{"compound": "YbPdTl", "space_group": "P-62m", "method": "r2SCAN meta-GGA", "bulk modulus B_0 [GPa]": 74}
{"compound": "WCo₅Ga₄", "space_group": "P4/mmm", "method": "r2SCAN meta-GGA", "bulk modulus B_0 [GPa]": 181}
{"compound": "nalipoite (NaLi₂PO₄)", "method": "r2SCAN meta-GGA", "bulk modulus B_0 [GPa]": 68}
{"compound": "Sc₂TeSe", "space_group": "P6₃/mmc", "method": "r2SCAN meta-GGA", "bulk modulus B_0 [GPa]": 79}
{"compound": "Hf₂MoGa", "space_group": "P4/mmm", "method": "r2SCAN meta-GGA", "bulk modulus B_0 [GPa]": 142}
{"compound": "SrSnGe", "space_group": "P3m1", "method": "r2SCAN meta-GGA", "bulk modulus B_0 [GPa]": 44}
{"compound": "Ni₄BP", "space_group": "P4/mmm", "method": "r2SCAN meta-GGA", "bulk modulus B_0 [GPa]": 222}
{"compound": "pseudo-hollandite RbCr₅Se₈", "method": "r2SCAN meta-GGA", "bulk modulus B_0 [GPa]": 52}